{"compound": "Ti2Mo2CN3", "space_group": "P3m1", "method": "PBEsol", "formation energy [eV atom⁻¹]": -0.90}
{"compound": "In2PSb", "space_group": "R3m", "method": "PBEsol", "formation energy [eV atom⁻¹]": -0.08}
{"compound": "CsSnI2Br", "space_group": "Pmmm", "method": "PBEsol", "formation energy [eV atom⁻¹]": -1.16}
{"compound": "trigonal ordered Sc₀.₅Al₀.₅BN₂", "space_group": "P3m1", "system": "superlattice period 1 + 1", "method": "PBEsol", "formation energy [eV atom⁻¹]": -0.92}
{"compound": "rhombohedral ordered Cd₀.₅Zn₀.₅Te₀.₂₅Se₀.₅S₀.₂₅", "space_group": "R3m", "system": "superlattice period 1 + 1", "method": "PBEsol", "formation energy [eV atom⁻¹]": -0.53}
{"compound": "monoclinic Zr₄CN₃", "space_group": "C2/m", "method": "r2SCAN", "formation energy [eV atom⁻¹]": -1.80}
{"compound": "tetragonal Li₂SrTaNbO₇", "space_group": "I4mm", "system": "superlattice period 1 + 1", "method": "SevenNet-l3i5 (machine-learned potential)", "formation energy [eV atom⁻¹]": -2.71}
{"compound": "monoclinic Fe₂MnCoB₄", "space_group": "Pm", "system": "superlattice period 2 + 2", "method": "PBE", "formation energy [eV atom⁻¹]": -0.41}
{"compound": "orthorhombic Hf₂PtGa", "space_group": "Pmmm", "method": "r2SCAN", "formation energy [eV atom⁻¹]": -0.72}
{"compound": "orthorhombic K₂La₂BiSb", "space_group": "Pmm2", "system": "superlattice period 2 + 2", "method": "MACE-MPA-0 (machine-learned potential)", "formation energy [eV atom⁻¹]": -0.47}
{"compound": "monoclinic ordered ZnTe₀.₂₅Se₀.₂₅S₀.₅", "space_group": "Pm", "system": "superlattice period 2 + 2", "method": "LDA", "formation energy [eV atom⁻¹]": -0.70}
{"compound": "Fe2CuPtNi4", "space_group": "P2/m", "system": "1 + 1 superlattice", "method": "PBE", "formation energy [eV atom⁻¹]": -0.02}
{"compound": "cubic perovskite BaSnO₃", "method": "PBEsol", "formation energy [eV atom⁻¹]": -2.30}
{"compound": "CuPt-ordered Ga₀.₅Al₀.₅As", "method": "PET-OMAD-S+D3(BJ) (machine-learned potential)", "formation energy [eV atom⁻¹]": -0.31}
{"compound": "NaLaTi2O6", "space_group": "P4/mmm", "method": "PBE", "remark": "doubtful: it includes the strain energy of another functional's geometry", "formation energy [eV atom⁻¹]": -3.01}
{"compound": "hexagonal MoRu₂Co", "space_group": "P-6m2", "method": "MACE-MPA-0 (machine-learned potential)", "formation energy [eV atom⁻¹]": 0.11}
{"compound": "orthorhombic ordered In₀.₅Ga₀.₅S", "space_group": "Pmn2₁", "method": "PET-OMAD-S (machine-learned potential)", "formation energy [eV atom⁻¹]": -0.56}
{"compound": "trigonal ordered In₀.₇₅Ga₀.₂₅Te₀.₂₅Se₀.₂₅S₀.₅", "space_group": "P3m1", "system": "superlattice period 1 + 1", "method": "PET-OMat-S+D3(BJ) (machine-learned potential)", "formation energy [eV atom⁻¹]": -0.49}
{"compound": "hexagonal ordered Ti₂PI₀.₅Br₀.₅", "space_group": "P-6m2", "system": "superlattice period 1 + 1", "method": "PW91", "remark": "doubtful: it includes the strain energy of another functional's geometry", "formation energy [eV atom⁻¹]": -0.76}
{"compound": "orthorhombic Fe₄Co₂AgAu", "space_group": "Pmmm", "system": "superlattice period 1 + 1", "method": "r2SCAN", "remark": "doubtful: it includes the strain energy of another functional's geometry", "formation energy [eV atom⁻¹]": 0.11}
{"compound": "HfTiSiGe", "space_group": "Pm", "method": "r2SCAN+rVV10", "remark": "doubtful: it includes the strain energy of another functional's geometry", "formation energy [eV atom⁻¹]": -0.76}
{"compound": "rhombohedral ordered MgSn₀.₅Si₀.₅O₃", "space_group": "R3", "method": "PBE", "remark": "doubtful: it includes the strain energy of another functional's geometry", "formation energy [eV atom⁻¹]": -2.29}
{"compound": "Co3Ag", "space_group": "P63/mmc", "method": "PET-OMat-S (machine-learned potential)", "formation energy [eV atom⁻¹]": 0.30}
{"compound": "trigonal ordered Sn₀.₅Ge₀.₅S₀.₇₅SeTe₀.₂₅", "space_group": "P3m1", "system": "superlattice period 2 + 2", "method": "r2SCAN+D3(BJ)", "formation energy [eV atom⁻¹]": -0.26}